Y$_3$SnCN [P$\bar{3}$m1, #164] was studied in r2SCAN + SOC, where its C orbital magnetic moment (spin quantization axis along c) equals -0.003 μB and its carbon orbital moment m$_{orb}$ for S ∥ a equals 0.000 μB.

NaLaSeS [R3m, #160] was studied in r2SCAN+rVV10, where its abs(C$_Q$) for S equals 0.370 MHz and its highest pure quadrupole resonance frequency of sulfur equals 0.185 MHz.

Within DFT (r2SCAN), VCoAl5 [P4/mmm] is found to have an EFG V$_{zz}$ (V) of 1.06 ×10²¹ V/m², an EFG asymmetry parameter η at the V site of 0.00, an abs(C$_Q$) for V of 1.33 MHz, a highest pure quadrupole resonance frequency of vanadium of 0.286 MHz, an EFG V$_{zz}$ (Co) of 2.70 ×10²¹ V/m² and an EFG asymmetry parameter η at the Co site of 0.00.

Within DFT (r2SCAN), YRh$_2$Pt$_3$ [Cmmm, #65] is found to have a color coordinate L* of 84, a CIELAB a* of 2, a CIELAB b* (+ yellow, − blue) of 4 and a CIELAB chroma of 4.

Li$_4$RhIrGa$_2$ [P$\bar{4}$m2, #115] was studied in DFT (r2SCAN), where its color coordinate L* equals 84, its CIELAB a* equals -1, its CIELAB b* (+ yellow, − blue) equals 5 and its CIELAB chroma equals 5.

Rh3SnB [I4/mcm] was studied in DFT (r2SCAN), where its average volume per atom equals 13.9 A^3/atom.

V$_2$CuGa [P4/mmm, #123] was studied in DFT (r2SCAN), where its imaginary part of the dielectric constant due to interband transitions at 0.5 eV equals 40, its imaginary part of the dielectric constant due to interband transitions at 0.75 eV equals 23, its imaginary part of the dielectric constant due to interband transitions at 1 eV equals 18, its imaginary part of the dielectric constant due to interband transitions at 1.25 eV equals 17, its imaginary part of the dielectric constant due to interband transitions at 1.5 eV equals 18 and its imaginary part of the dielectric constant due to interband transitions at 2 eV equals 24.

Pt$_{11}$Al$_5$ [P2/m, #10] was studied in DFT (r2SCAN), where its formation energy equals -0.86 eV/atom.

Within hybrid DFT (HSE06), TeOF$_2$ [P2$_1$, #4] is found to have a calculated band-gap energy of 5.78 eV.

Within DFT (r2SCAN), CaLa$_5$In$_6$ [Cmmm, #65] is found to have an average volume per atom of 30.6 A^3/atom.

Within hybrid DFT (HSE06), NaPuO(PO$_4$) [C2/c, #15] is found to have a calculated lowest direct bandgap of 2.84 eV.

Sc$_2$Ni$_3$PtSi$_4$ [P$\bar{4}$m2, #115] was studied in DFT (r2SCAN), where its average Bader volume per Sc atom equals 10.9 Å³, its average Bader volume per Ni atom equals 14.7 Å³, its average Bader volume per Pt atom equals 22.5 Å³ and its average Bader volume per Si atom equals 13.4 Å³.